{"formula": "(101)-oriented PtBaGe3 surface", "sg": "I4mm, #107", "case": "Ba-terminated, with Ge and Pt beneath and, on the other side, Ge-terminated, with Ge and Pt beneath", "xc": "r2SCAN", "surface energy γ̄ (mean of top and bottom surfaces) [J/m2]": 0.92, "average tensile surface stress (τ11 + τ22)/2 [N/m]": 1.4}